Simulation summary

CuGaSn$_{3}$O$_{8}$ (space group Cm), neutral O vacancy (site 2 of 6), 26-atom supercell, elemental reference states
functional: GGA-PBEsol
E$_{form}$: 2.80 eV